DFT results

| crystal | symmetry | case | theory | remark | result |
|---|---|---|---|---|---|
| amorphous InGaZnO4 of low density (5.24 g/cm³) | - | O atom (bonded to 1 In, 1 Ga and 1 Zn; 3.82 Å from the defect) at interstitial H (charge +1; as a hydroxyl; nearest metals Zn at 2.4 Å, In at 2.5 Å, In at 2.7 Å, In at 2.7 Å and Zn at 3.6 Å) | r2SCAN meta-GGA | not checked against measurements; a learned potential made the glass; without the cell's charged background, about 0.2 eV higher per unit of positive charge; with the core hole its sign may differ | initial-state O 1s core-level binding energy shift relative to the O average in the defect-free film 0.02 eV; defect-induced initial-state shift in the O 1s binding energy of the same atom 0.20 eV |
| α-quartz SiO2 | P3221 | H-O pair (H_i–O_i), charge 0, spin 1/2, about C1 symmetry, nucleus: Si with 4 O at 1.60 to 1.61 Å, 2.9 Å from the atom with the most spin | DD-PBE0 on HSE06 geometries | - | local spin population from Voronoi analysis -0.002 electrons |
| 180° domain wall on (010) in polar orthorhombic (Pca21) HfO2 | - | with the tetragonal pattern kept and the polar layers in register, at -2% biaxial strain across the polar axis | HSE06 on r2SCAN+rVV10 geometries | not checked against measurements | domain wall energy per unit area 451.9 mJ/m²; domain-wall migration barrier for a one-step shift of the whole wall, with O staying in its cation tetrahedron 40.3 mJ/m² |
| RuCp2 adsorbed on Si(100)-(2×1), with one NH2 and one H on each dimer, and every NH2 on the same side of the row | - | coverage 0.85 per nm², intact | r2SCAN+rVV10 | - | Q_Bader(adsorbate), net 0.03 e; adsorbate-induced shift of the vacuum level -0.50 eV |